Compound  System  Functional  Remark  Result
amorphous In-Ga oxide (In:Ga = 1:2)  O atom (bonded to 1 In and 2 Ga at 1.80 to 2.39 Å), defect-free, quenched sample 6  LAK on r2SCAN geometries  such values missed their lab check; a learned potential made the glass  quadrupole coupling C_Q of ¹⁷O 4.65 MHz
a-InZnO (In:Zn = 5:1)  O atom (bonded to 2 In and 1 Zn; to 3 In and 1 Zn without the defect; 2.89 Å from the defect) at an O vacancy holding two H (charge 0; as two H on metals; the missing O was bonded to 2 In and 1 Zn; nearest metals Zn at 2.0 Å, In at 2.2 Å, In at 2.5 Å, Zn at 2.7 Å and In at 3.5 Å)  HSE06 on r2SCAN geometries  such values missed their lab check; a learned potential made the glass; includes a lasting rearrangement of the glass  quadrupole coupling C_Q of ¹⁷O 4.01 MHz
amorphous In-Ga oxide (In:Ga = 3:1)  O atom (bonded to 1 In and 2 Ga; 2.88 Å from the defect) at an O vacancy holding one H (charge +1; as H on metal; the missing O was bonded to 3 In and 1 Ga; nearest metals Ga at 1.8 Å, In at 2.2 Å, In at 2.3 Å, In at 2.8 Å and Ga at 3.4 Å)  r²SCAN  such values missed their lab check; a learned potential made the glass  quadrupole coupling C_Q of ¹⁷O 4.88 MHz; field-gradient asymmetry η 0.73
a-InZnO (In:Zn = 2:1)  O atom (bonded to 4 Zn; 3.65 Å from the defect) at interstitial H (charge +1; as a hydroxyl; nearest metals Zn at 2.4 Å, Zn at 2.5 Å, Zn at 2.5 Å, In at 2.8 Å and Zn at 2.9 Å)  LAK on r2SCAN geometries  such values missed their lab check; a learned potential made the glass  quadrupole coupling C_Q of ¹⁷O 1.94 MHz
a-InGaO (In:Ga = 2:1)  O atom (bonded to 3 In and 1 Ga at 1.87 to 2.39 Å), defect-free, quenched sample 5  LAK on r2SCAN geometries  such values missed their lab check; a learned potential made the glass  quadrupole coupling C_Q of ¹⁷O 1.95 MHz
amorphous In-Zn oxide (In:Zn = 1:2)  O atom (bonded to 2 In and 2 Zn; 2.63 Å from the defect) at an O vacancy holding two H (charge 0; as two H on metals; the missing O was bonded to 2 In and 2 Zn; nearest metals Zn at 1.9 Å, In at 2.4 Å, Zn at 2.6 Å, In at 2.8 Å and Zn at 3.0 Å)  LAK on r2SCAN geometries  such values missed their lab check; a learned potential made the glass  quadrupole coupling C_Q of ¹⁷O -2.06 MHz
a-GaZnO (Ga:Zn = 1:1)  O atom (bonded to 2 Ga and 1 Zn at 1.83 to 1.99 Å), defect-free, quenched sample 6  r2SCAN with semicore states  such values missed their lab check; a learned potential made the glass  quadrupole coupling C_Q of ¹⁷O 5.92 MHz
amorphous indium gallium zinc oxide with an atomic ratio of In:Ga:Zn = 1:4:1  O atom (bonded to 3 Ga and 1 Zn at 1.82 to 2.14 Å), defect-free, quenched sample 5  r2SCAN with semicore states  such values missed their lab check; a learned potential made the glass  quadrupole coupling C_Q of ¹⁷O -3.16 MHz
amorphous indium gallium zinc oxide with an atomic ratio of In:Ga:Zn = 2:1:2  O atom (bonded to 2 In and 2 Zn at 1.87 to 2.17 Å), defect-free, quenched sample 5  LAK on r2SCAN geometries  such values missed their lab check; a learned potential made the glass  quadrupole coupling C_Q of ¹⁷O -2.14 MHz
amorphous indium gallium zinc oxide with an atomic ratio of In:Ga:Zn = 3:1:1  O atom (bonded to 3 In and 1 Zn at 2.01 to 2.18 Å), defect-free, quenched sample 6  LAK on r2SCAN geometries  such values missed their lab check; a learned potential made the glass  quadrupole coupling C_Q of ¹⁷O -1.80 MHz
a-InZnO (In:Zn = 1:5)  O atom (bonded to 1 In and 2 Zn; 3.25 Å from the defect) at an O vacancy (charge +2; the missing O was bonded to 3 In and 1 Zn; nearest metals In at 2.3 Å, In at 2.4 Å, In at 2.7 Å, Zn at 2.8 Å and Zn at 3.2 Å)  LAK on r2SCAN geometries  such values missed their lab check; a learned potential made the glass  quadrupole coupling C_Q of ¹⁷O 4.27 MHz
a-InZnO (In:Zn = 1:3)  O atom (bonded to 3 In and 1 Zn; 3.85 Å from the defect) at interstitial H (charge +1; as a hydroxyl; nearest metals Zn at 2.4 Å, In at 2.5 Å, Zn at 2.5 Å, In at 2.6 Å and Zn at 3.0 Å)  LAK on r2SCAN geometries  such values missed their lab check; a learned potential made the glass; the sign means little, as η is near 1  quadrupole coupling C_Q of ¹⁷O 1.75 MHz